HSE06 ΔSCF on r²SCAN+rVV10 geometries gives a surface Zn atom (bonded to 3 O, and to O of the adsorbate; level with the adsorbate-free surface's top heavy atom) beside the adsorbed product of the step AlMe2(OiPr) → AlMe(OiPr)* + Me* on clean wurtzite ZnO(10-10) (coverage 0.75 × 10¹⁴ cm⁻²) (remark: its lab check passed, but had no case like this; the product may have lower forms) a Zn 2p3/2 core-level shift with respect to the substrate line of 0.12 eV.